Calculated properties

With GGA-PBEsol, we obtain for rhombohedral ordered SnSb0.5As0.5 (#166) a bulk modulus K of 66 GPa.
Calculations on orthorhombic Li2MgNbO2F3 (#44) with r2SCAN meta-GGA yield a bulk modulus K of 105 GPa.
With r2SCAN meta-GGA, we obtain for rhombohedral Fe5Co2 (#166) a bulk modulus K of 196 GPa.
Calculations on tetragonal Hg2CdZnS4 (#121) with r²SCAN+rVV10 yield a bulk modulus K of 67 GPa.
Calculations on hexagonal ThIrH (#187) with r2SCAN meta-GGA yield a bulk modulus K of 120 GPa.
Calculations on monoclinic BiAsO2S (#14) with r²SCAN+D4 yield a bulk modulus K of 37 GPa.
With r2SCAN meta-GGA, we obtain for tetragonal LiCu2VS4 (#111) a bulk modulus K of 28 GPa.
Calculations on AgNbO3 (Pbcm) with r2SCAN meta-GGA yield a bulk modulus K of 147 GPa.
Calculations on rhombohedral Ra6TmAc(BO3)6 (#148) with r2SCAN meta-GGA yield a bulk modulus K of 65 GPa.
Calculations on orthorhombic Ta3WNi4B4 (#25) with r2SCAN meta-GGA yield a bulk modulus K of 283 GPa.
With GGA-PBEsol, we obtain for AcMgCdAl2 (P42/mmc) a bulk modulus K of 60 GPa.
With r²SCAN+rVV10, we obtain for cubic Sc3AsSe3 (#214) a bulk modulus K of 64 GPa.
Calculations on rhombohedral Ge2Ta2O9 (#167) with r2SCAN meta-GGA yield a bulk modulus K of 190 GPa.
Calculations on rhombohedral Al2(CN2)3 (#167) with r²SCAN+rVV10 yield a bulk modulus K of 114 GPa.
Calculations on tetragonal Lu3Se4 (#139) with r²SCAN+rVV10 yield a bulk modulus K of 76 GPa.
With r²SCAN+rVV10, we obtain for HfOS (I4/m) a bulk modulus K of 96 GPa.